- Zn2Al7Zr21N33 (space group Cm), wavelength: 555, thickness: 200: DFT-r2SCAN minimum plasma energy over polarizations 0.09 eV, ω$_{p}$,mid/ω$_{p}$,max (principal values) 0.99, R(555 nm) 13 %, −ε′/ε″ (555 nm) 0.00, lightness index L* 45, red–green coordinate a* 13